r2SCAN meta-GGA run on YMgIn (P-62m) finished: plasma frequency = 1.69 eV, rms Fermi velocity = 4.69 ×10⁵ m/s, resistivity times mean free path = 84.2 ×10⁻¹⁶ Ω m², lowest plasma frequency = 1.30 eV, highest plasma frequency = 2.28 eV, resistivity times mean free path along best axis = 48.3 ×10⁻¹⁶ Ω m²
r2SCAN meta-GGA run on Cu5O12P2 (No. 7) finished: formation energy = -1.2 eV per atom
r2SCAN meta-GGA run on NiFe2 (No. 164) finished: mean Bader charge (Fe) = 0.16 e, mean Bader charge (Ni) = -0.32 e
r²SCAN+rVV10 run on C15H13Cl3N3NdO (No. 2) finished: electrons per atom (filled shells, C 2p) = 2.8, band centre from the valence band top (filled shells, C 2p) = -4.89 eV, electrons per atom (filled shells, O 2p) = 5.0, band centre from the valence band top (filled shells, O 2p) = -4.42 eV, electrons per atom (filled shells, Cl 3p) = 5.6, band centre from the valence band top (filled shells, Cl 3p) = -1.18 eV
r²SCAN+rVV10 run on BiK9P4S16 (No. 18) finished: nearest neighbours (P–S) = 2.02 Å, nearest neighbours (Bi–S) = 2.84 Å, nearest neighbours (K–S) = 3.16 Å
r²SCAN+U+rVV10 run on Rb4CuSb2Cl12 (C2/m) finished: nearest neighbours (Cu–Cl) = 2.34 Å, nearest neighbours (Sb–Cl) = 2.48 Å, nearest neighbours (Rb–Cl) = 3.45 Å
HSE06 hybrid DFT run on Cs2NbSe2S (C2/m) finished: calculated band gap = 1.8 eV
r2SCAN meta-GGA run on Ti4BiS8 (No. 5) finished: elastic constant (C46) = -5.2 GPa
r²SCAN+rVV10 run on HfTl2Se3 (No. 11) finished: nearest neighbours (Hf–Se) = 2.58 Å, nearest neighbours (Tl–Se) = 3.07 Å
r2SCAN meta-GGA run on GaZnIrRu (No. 216) finished: site moments (Ru) = 0.12 μB, site moments (Ir) = 0.06 μB
r²SCAN+rVV10 run on SnKS3 (No. 2) finished: volume = 26 Å³ per atom
r²SCAN+U run on SnMn4O8 (No. 12) finished: bulk modulus = 75 GPa
r2SCAN meta-GGA run on Co6MnAs4 (No. 187) finished: plasma frequency = 2.81 eV, rms Fermi velocity = 3.01 ×10⁵ m/s, resistivity times mean free path = 23.0 ×10⁻¹⁶ Ω m², lowest plasma frequency = 2.79 eV, highest plasma frequency = 2.85 eV, resistivity times mean free path along best axis = 20.6 ×10⁻¹⁶ Ω m²
r2SCAN meta-GGA run on MgZr8 (I4/mmm) finished: colour CIELAB (L*) = 80, colour CIELAB (a*) = 1, colour CIELAB (b*) = 1, colour CIELAB (C*) = 1
r2SCAN meta-GGA run on Ru3WTi4 (No. 123) finished: states at Fermi level with spin-orbit coupling = 0.42 per eV per atom, cohesive energy with spin-orbit coupling = 6.17 eV/atom
r2SCAN meta-GGA run on Sc6BiSe4 (No. 63) finished: density = 5.52 g/cm³
r²SCAN shifted to the HSE06 gap run on Ca2Pd3O8 (C2/m) finished: onset of direct absorption at 1 per μm = 3.04 eV, calculated onset above band gap = 0.22 eV, onset of direct absorption at 10 per μm = 3.33 eV, direct absorption at 589 nm = 0.00 per μm, efficiency of an ideal solar cell 0.5 μm thick by direct absorption = 4.0 %
HSE06 hybrid DFT run on HfLi4GeO6 (No. 5) finished: calculated least direct gap = 5.93 eV, calculated band gap with spin-orbit coupling = 5.84 eV, calculated least direct gap with spin-orbit coupling = 5.88 eV
r2SCAN meta-GGA run on LiK2BP2O8 (No. 14) finished: distance to the next valence band = 0.00 eV
r2SCAN meta-GGA run on RuZr2Si2 (No. 12) finished: volume = 17 Å³ per atom
r2SCAN meta-GGA run on Bi2Pt7RhSb2 (No. 139) finished: sizes of spin moments (with spin-orbit coupling, Rh) = 1.03 μB
r2SCAN meta-GGA run on PdRu2Ta (No. 123) (remark: metallic, and in good metals electrons carry most of the heat) finished: bulk over shear modulus = 1.88, longitudinal sound speed = 5.87 km/s, transverse sound speed = 3.28 km/s, mean sound speed = 3.65 km/s, Debye temperature = 444 K, minimum lattice thermal conductivity = 1.2 W/(m K)
r2SCAN meta-GGA run on C15 Mn2U (remark: metallic, and in good metals electrons carry most of the heat) finished: bulk over shear modulus = 1.03, longitudinal sound speed = 3.63 km/s, transverse sound speed = 2.36 km/s, mean sound speed = 2.59 km/s, Debye temperature = 304 K, minimum lattice thermal conductivity = 0.72 W/(m K)
r2SCAN meta-GGA run on Ga2CaO4 (No. 57) finished: mean electron effective mass = 0.33 electron masses